Computed values

crystal & symmetry & system & method & low-frequency dielectric constant & experiment \\
\hline
zincblende BN & - & [001] axis strained uniaxially by +1% & PBEsol & 6.9 & unstrained BN (zincblende, F-43m): static permittivity 7.1 \\
PbPtF6 & R-3 & at the lattice parameters of PdPbF6 & r2SCAN & 9.1 & - \\
Y4GaN5 & Imm2 & - & PBEsol & 12.9 & - \\
AuKH2 & R-3m & - & PBEsol & 5.5 & - \\